Simulation summary

compound; symmetry; functional; result
Ca2FeZrO6; #14; r2SCAN+U; formation energy from the elements -2.91 eV atom⁻¹
CoMnF8; #2; r2SCAN+U; "site magnetic moment (max.) 2.40 μ_B; volume magnetization μ_0M 0.59 T"
GdRe4GeSi; #38; r2SCAN; compression modulus 165 GPa
Ba2MnIF5; #11; r2SCAN; "site magnetic moment (max.) 4.13 μ_B; volume magnetization μ_0M 0.00 T; E(lowest non-FM order) − E(FM) -13 meV per magnetic atom"
Tl2RaTe4; P4/nbm; r2SCAN; calculated E_gap 0.16 eV
TiFe2NiSi3; #12; r2SCAN; "ρ 5.77 g/cc; cohesive energy E_c 4.94 eV atom⁻¹; N(E_F) 0.359 per eV per atom"
Zr3MnN; Pm-3m; r2SCAN; "site magnetic moment (max.) 4.15 μ_B; volume magnetization μ_0M 0.44 T; magnitude of the spin polarisation P at the Fermi energy 42 %; E(lowest non-FM order) − E(FM) 14 meV per magnetic atom"
La3Ti2N6; I4/mmm; r2SCAN; V/N 14.6 Å3/atom
NiFe3O5F; C2; r2SCAN+U; V/N 10.3 Å3/atom
BaLaScO4; #129; r2SCAN; formation energy from the elements -3.54 eV atom⁻¹
Cs4Pb4Sn5; #107; r2SCAN with spin-orbit coupling; "VB-edge spin splitting Δ_v from r2SCAN 24 meV; Rashba parameter at the VBM (r2SCAN) 0.38 eV Å; r²SCAN VB-edge uniaxial spin fraction 50 %; overall single-axis fraction of the VBM spin texture (r2SCAN) 50 %; r2SCAN spin splitting at the conduction band minimum 56 meV"
Rb2HgTe; #225; r2SCAN+rVV10; formation energy from the elements -0.90 eV atom⁻¹
Hf3ZrN4; #187; PBE; net magnetic moment μ 0.00 μ_B/atom
RbLi2AsS4; #121; HSE06; calculated min. direct gap 2.98 eV
BaSb2O6; #162; DD-r2SCANH with spin-orbit coupling; calculated E_gap 6.48 eV
CuP2O6; #5; r2SCAN; calculated min. direct gap 1.99 eV